{"compound": "scission of the Si-N bond of SiF₃-N(SiH₃)₂ (a Si3N4 model cluster) by OH⁻ in aqueous solution", "system": "1 M etchant, 6 more waters treated explicitly, associative channel", "method": "ωB97M-V/C-PCM//B3LYP-D4", "remark": "this method missed its lab check", "reactant-complex free energy at 25 °C, referenced to the free reactants [kJ/mol]": 35.8, "G_rel of the 1st intermediate (adduct, T = 25 °C, referenced to separated reactants) [kJ/mol]": -78.7, "G_rel of intermediate 2 (adduct, 25 °C, reference: reactants at infinite separation) [kJ/mol]": -38.4, "ΔG(TS3, 3 H transfers) vs. separated reactants at 25 °C [kJ/mol]": 7.1, "ΔG(INT3, adduct) vs. separated reactants at 25 °C [kJ/mol]": -60.3, "Gibbs free energy of the product complex relative to the separated reactants at 25 °C [kJ/mol]": -89.4}
{"compound": "hydroxylated α-cristobalite SiO₂(101) (single silanols, 4.9 OH/nm²)", "system": "band of the O-H stretch of weakly hydrogen-bonded OH bonded to Hf and Si (one mode per cell) at the reacting site after the step In-O-H* + HfCl4 → In-O-HfCl3* + HCl (earlier: InMe3 binds at O-H and loses Me as CH4, then H2O replaces the grafted group's Me with OH, releasing CH4 (twice)), lateral cell size 1.6 nm²", "method": "rev-vdW-DF2", "remark": "such values missed their lab check in r2SCAN+rVV10; the product may have lower forms", "harmonic vibrational frequency [1/cm]": 3209}
{"compound": "amorphous indium gallium zinc oxide with an atomic ratio of In:Ga:Zn = 1:4:1", "system": "O atom (bonded to 1 In, 1 Ga and 1 Zn; 3.19 Å from the defect) at an O vacancy holding two H (charge +2; as one H on metal and a hydroxyl; the missing O was bonded to 1 In, 1 Ga and 2 Zn; nearest metals Zn at 1.9 Å, Zn at 2.0 Å, Ga at 2.2 Å, In at 2.4 Å and Ga at 3.5 Å)", "method": "LAK on r2SCAN geometries", "remark": "such values missed their lab check; a learned potential made the glass; the structure isn't a minimum in HSE06", "¹⁷O quadrupole coupling C_Q (eQV_zz/h) [MHz]": 5.45}
{"compound": "sphalerite ZnSe", "system": "selenium interstitial, total magnetization (μB): 1 for q = +1, 0 for q = 0", "method": "DD-r2SCAN", "remark": "such values missed their lab check", "vertical emission energy for recombination of a conduction band electron with the defect in charge state +1 [eV]": 1.86, "Franck-Condon photoionization energy for electron release from charge 0 [eV]": 2.58, "E_em for hole capture at q = 0 (vertical, if radiative) [eV]": 0.23, "Franck-Condon photoionization energy for hole release from charge +1 [eV]": 0.95}
{"compound": "gaseous SiMe2(SiH3)", "system": "name: dimethyl(silyl)silicon", "method": "binary-encounter-Bethe (BEB) theory on G0W0 levels//ωB97X-D3(BJ)", "remark": "not checked against measurements", "total electron impact ionisation cross-section at 8 eV [Å²]": 0.0678, "total electron impact ionisation cross-section at 10 eV [Å²]": 0.453, "total electron impact ionisation cross-section at 12 eV [Å²]": 1.14, "total electron impact ionisation cross-section at 15 eV [Å²]": 3.04, "total electron impact ionisation cross-section at 20 eV [Å²]": 6.92, "total electron impact ionisation cross-section at 30 eV [Å²]": 11.9}
{"compound": "amorphous indium gallium zinc oxide with an atomic ratio of In:Ga:Zn = 2:1:1", "system": "mean spectrum of 8 random O atoms, defect-free quenched configuration #5, spectral broadening 1 eV, measured ZnO peak used as the energy calibration standard", "method": "r2SCAN with a full core hole", "remark": "not checked against measurements; a learned potential made the glass", "X-ray absorption cross section at the single peak of the oxygen K edge [Mb]": 1.00}
{"compound": "gas-phase ion-pair formation e⁻ + SnMe2(tBu) → SnMe2⁻ + tBu⁺ + e⁻", "method": "CCSD(T)//ωB97X-D3(BJ)", "remark": "not checked against measurements", "thermodynamic threshold energy at 0 K [eV]": 7.40}
{"compound": "Mo(PF3)6 adsorbed on Si-terminated tetragonal MoSi2(112) precovered with 1.8 PF3 per nm²", "system": "1.65 nm² cell", "method": "rev-vdW-DF2", "remark": "this method missed its lab check on clean surfaces; the layer rearranges into a lower form than its reference", "E_ad (negative = bound) [eV]": -0.66, "weakening of adsorption relative to the clean surface (positive if weaker) [eV]": -0.14}
{"compound": "sinoite (Si₂N₂O)", "system": "vanadium at the silicon position, q = 0, S = 1/2, approximately C1 symmetry", "method": "r2SCAN on HSE06 geometries", "spin population summed over all N atoms [electrons]": 0.00, "spin population summed over all O atoms [electrons]": 0.01, "spin population summed over all Si atoms [electrons]": 0.04, "spin population summed over all V atoms [electrons]": 0.95}
{"compound": "silicon (amorphous, hydrogenated, 10 at.% H, cell formula H₁₂Si₁₀₈)", "system": "reaction Si-Si + HCl → Si-Cl + H-Si of one molecule with one Si-Si bond, at one 2.29 Å bond selected for its low-energy transition state, attacked Si coordinated to 4 Si, leaving Si to 4 Si at 62°, 111° and 138° to that bond", "method": "rev-vdW-DF2 on r2SCAN+rVV10 geometries", "remark": "the same calculation in r2SCAN+rVV10 missed its lab check on reaction energies; a learned potential made the glass; other bonds change too; some cells of the glass have a lower form; the attacked bond doesn't fully break", "reaction energy relative to the gas-phase molecule and the pristine glass (negative = exothermic) [eV]": -0.97}
{"compound": "Nb adatom on W(100)", "method": "r2SCAN+rVV10", "remark": "the slab's magnetism may be an artefact", "adatom–W bond length (shortest) at the most stable site [Å]": 2.61, "vertical distance above the outermost atom of the clean surface, at the minimum-energy site [Å]": 1.50, "atoms-in-molecules (AIM) charge at the lowest-energy site [e]": 0.19, "abs(m_s) of the adatom from Hirshfeld partitioning, lowest-energy adsorption site [μ_B]": 0.01}
{"compound": "amorphous In-Ga oxide (In:Ga = 1:2)", "system": "In atom (neighbours O at 2.04, 2.12, 2.15 and 2.30 Å; H at 1.81 Å; nearest metal Ga at 3.25 Å; 1.81 Å from the defect) at interstitial H (charge -1; as H on metal; nearest metals In at 1.8 Å, In at 1.9 Å, Ga at 2.6 Å, Ga at 3.0 Å and Ga at 3.1 Å)", "method": "r2SCAN ΔSCF", "remark": "not checked against measurements; a learned potential made the glass; usually not the lowest form at this charge; includes a lasting rearrangement of the glass; without the cell's charged background, about 0.2 eV higher per unit of positive charge", "In 3d BE shift vs. mean In BE of the defect-free film [eV]": 0.08}